Calculated properties

HfTiO₄ [P4̄2₁m, No. 113], (001) biaxial strain, ε = +1%; DFT-HSE06; theoretical E_g (direct): 4.018 eV
Mg8SeTe7 [Pmm2], +3% uniaxial strain along [010]; DFT-r2SCAN; theoretical E_g (direct): 2.749 eV
Bi₂CN₂O₂ [P3̄m1, No. 164], (101̄0) biaxial strain, ε = -2.4%; DFT-HSE06; theoretical E_g (direct): 3.277 eV; E_strain: 9.501 meV/atom; average in-plane normal stress (+ tensile, − compressive): -3.911 GPa
SnMg₃O₄ [R3̄m, No. 166]; vdW-DF-C09; theoretical E_g (direct): 1.176 eV